DFT results

the reaction Ni(CH2CCH2)(Cp)* → Ni(Cp)* + CH2CCH2* on Si-terminated NiSi2(111) was studied in harmonic transition-state theory on rev-vdW-DF2 (remark: this method missed its lab check on barriers; the barrier may be far too high, as the path may not begin at the reactant's lowest pose), where its log10 of the forward rate constant in s⁻¹ (200 °C) equals 7.7, its log10 of the forward rate constant in s⁻¹ (300 °C) equals 8.7, its log10 of the forward rate constant in s⁻¹ (400 °C) equals 9.4 and its log10 of the backward rate constant in s⁻¹ (300 °C, per site at unit coverages) equals 3.2.

Within RPBE ΔSCF on r2SCAN+rVV10 geometries, a surface Mo atom (bonded to 10 Mo, and to C of the adsorbate; level with the adsorbate-free surface's top heavy atom; one of 2 alike) beside intact adsorbed benzotriazole on bare Mo(110) surface (surface coverage 0.89 nm⁻²) (remark: its lab check passed, but had no case like this) is found to have a core-level Mo 3d5/2 binding energy (from the Fermi level, calibrated to one measured line) of 227.62 eV and a core-level Mo 3d5/2 binding-energy shift (relative to the substrate's own line) of -0.27 eV.